DFT results

Q: What does PBEsol give for YTaO4 (yttrium orthotantalate) in Cmc21?
A: The incompressibility is 108 GPa.

Q: What does r2SCAN give for Co2FeRh in P4/mmm?
A: The incompressibility is 198 GPa.

Task: estimate the PBEsol result for Co6FeW in I4/mmm (keeping the WFeIr6 lattice).
Answer: incompressibility 39 GPa

Q: What does HSE06 give for AlNi2 in I4/mmm?
A: The incompressibility is 180 GPa.

Task: estimate the PBEsol result for Cr3Hf2Ta3C8 in P2/m.
Answer: incompressibility 282 GPa

Q: What does EAM (force field) give for Ag4Pd7 in C2/m?
A: The incompressibility is 150 GPa.

Task: estimate the PBEsol result for RuNi5Si6 in Pmm2.
Answer: incompressibility 201 GPa

Task: estimate the PET-OMat-S (machine-learned potential) result for AgCdCuSe4Si in I-4.
Answer: incompressibility 54 GPa

Task: estimate the r2SCAN result for MgNbOsAl in F-43m.
Answer: incompressibility 184 GPa

Q: What does MACE-MPA-0 (machine-learned potential) give for Lu2Si2O7 (lutetium disilicate) in Fd-3m?
A: The incompressibility is 224 GPa.

Q: What does PBEsol give for ordered Sr0.5Ca0.5S0.5Se0.5 in R3m?
A: The incompressibility is 53 GPa.

Q: What does r2SCAN give for TiWInC in P63mc?
A: The incompressibility is 173 GPa.

Task: estimate the PBEsol result for Mg3Zn3S4Se2 in P3m1.
Answer: incompressibility 63 GPa

Q: What does PET-OMat-S (machine-learned potential) give for C2Ge2Ta3Ti in P3m1?
A: The incompressibility is 191 GPa.

Task: estimate the MACE-MPA-0 (machine-learned potential) result for BiTl2FeO6 in R3 (remark: not the ground state).
Answer: incompressibility 112 GPa

Task: estimate the PET-OMat-S (machine-learned potential) result for stannite-type CZSiS.
Answer: incompressibility 80 GPa